Computed values

AM05 gives Li2TaNbN2Cl2 (P-6m2) (1 + 1 superlattice) (remark: doubtful) a density of states within about 0.4 eV of the Fermi level of 0.430 states/eV per atom.
DFT-PBE gives beta-LiAg (Pm-3m) a density of states within about 0.4 eV of the Fermi level of 0.298 states/eV per atom, a shear modulus (Hill average) of 14.02 GPa, a Young's modulus (Hill average) of 37.84 GPa, an elastic constant C11 of 47.33 GPa, an elastic constant C12 of 39.09 GPa and an elastic constant C44 of 29.78 GPa.
vdW-DF-C09 gives CoPdNi2Ge2Si2 (Pm) (1 + 1 superlattice) a density of states within about 0.4 eV of the Fermi level of 0.322 states/eV per atom.
rev-vdW-DF2 gives Hf2S2TeSe (Cm) (1 + 1 superlattice) a density of states within about 0.4 eV of the Fermi level of 0.153 states/eV per atom.
PBEsol+D3 predicts that InAlSbAs (P3m1) (2 + 2 superlattice) has a density of states within about 0.4 eV of the Fermi level of 0.045 states/eV per atom.
rSCAN gives WMoP2SbAs (Pm) (2 + 2 superlattice) a density of states within about 0.4 eV of the Fermi level of 0.326 states/eV per atom.
MS2 gives Cu2OSe (C2) a density of states within about 0.4 eV of the Fermi level of 0.392 states/eV per atom.
DFT-PBE gives Ir2Pd3 (Immm) a density of states within about 0.4 eV of the Fermi level of 1.363 states/eV per atom.
DFT (LDA) predicts that FePtPdNi (Pmmm) has a density of states within about 0.4 eV of the Fermi level of 1.079 states/eV per atom, a spin polarisation near the Fermi level of -47.21 % and a largest spin moment on one atom of 3.120 μB.
r2SCAN+D3(BJ) gives Mg4ZnCdAs4 (P-4m2) (1 + 1 superlattice) a density of states within about 0.4 eV of the Fermi level of 0.085 states/eV per atom.
DFT (LDA) gives Co3Pd (Imm2) a density of states within about 0.4 eV of the Fermi level of 1.000 states/eV per atom, a spin polarisation near the Fermi level of -61.84 % and a largest spin moment on one atom of 1.729 μB.
DFT-PBEsol gives Ca2N (R-3m) a density of states within about 0.4 eV of the Fermi level of 0.309 states/eV per atom.
revPBE gives CrFe (Pm-3m) (1 + 1 superlattice) a density of states within about 0.4 eV of the Fermi level of 1.486 states/eV per atom, a spin polarisation near the Fermi level of 59.25 % and a largest spin moment on one atom of 1.233 μB.
WC gives NbMoSe2S2 (P-6m2) (2 + 2 superlattice) (remark: doubtful) a density of states within about 0.4 eV of the Fermi level of 0.425 states/eV per atom.
DFT (LDA) predicts that RuPtIr2Co2 (Pm) (1 + 1 superlattice) has a density of states within about 0.4 eV of the Fermi level of 1.271 states/eV per atom, a spin polarisation near the Fermi level of -7.92 % and a largest spin moment on one atom of 1.271 μB.
DFT-PBE predicts that TaNbC (P3m1) has a density of states within about 0.4 eV of the Fermi level of 0.384 states/eV per atom.
DFT-PBE predicts that HfZrSO (P-6m2) (2 + 2 superlattice) has a density of states within about 0.4 eV of the Fermi level of 0.155 states/eV per atom.
DFT-PBEsol gives Mn3InC (Pm-3m) a density of states within about 0.4 eV of the Fermi level of 0.945 states/eV per atom, a spin polarisation near the Fermi level of -29.76 % and a largest spin moment on one atom of 1.472 μB.
DFT-PBEsol gives VNbCN (Pm) a density of states within about 0.4 eV of the Fermi level of 0.607 states/eV per atom.
r2SCAN+D3(BJ) gives WGe2 (I4/mmm) a density of states within about 0.4 eV of the Fermi level of 0.216 states/eV per atom.
DFT (r2SCAN) gives Cu (Fm-3m) a density of states within about 0.4 eV of the Fermi level of 0.284 states/eV per atom.
DFT-PBEsol predicts that SiMoN2 (P63/mmc) has a density of states within about 0.4 eV of the Fermi level of 0.288 states/eV per atom.
DFT (LDA) predicts that PtPdTe2S2 (Pm) has a density of states within about 0.4 eV of the Fermi level of 0.353 states/eV per atom.
DFT (LDA) predicts that YAlGe (Cmcm) has a density of states within about 0.4 eV of the Fermi level of 0.284 states/eV per atom.
DFT (r2SCAN) predicts that WHfO4 (Cmmm) has a density of states within about 0.4 eV of the Fermi level of 0.623 states/eV per atom.
DFT-PBE gives PdPtGeSi (Pmc21) (1 + 1 superlattice) a density of states within about 0.4 eV of the Fermi level of 0.268 states/eV per atom.
DFT (LDA) predicts that Sn4S3Se4Te (P3m1) has a density of states within about 0.4 eV of the Fermi level of 0.167 states/eV per atom.
PW91 predicts that BaLaAl4 (P6/mmm) has a density of states within about 0.4 eV of the Fermi level of 0.671 states/eV per atom.
vdW-DF2 gives HfTiSi2 (Cmmm) (remark: doubtful: it relaxed to a cell whose proportions differ from the given one's by over 8%) a density of states within about 0.4 eV of the Fermi level of 0.603 states/eV per atom.
DFT (LDA) predicts that InLiO (P4/mmm) has a density of states within about 0.4 eV of the Fermi level of 0.178 states/eV per atom.
rVV10 predicts that In3PSb2 (P3m1) has a density of states within about 0.4 eV of the Fermi level of 0.073 states/eV per atom.
DFT (LDA) gives ScNb (P-6m2) (1 + 1 superlattice) a density of states within about 0.4 eV of the Fermi level of 1.280 states/eV per atom.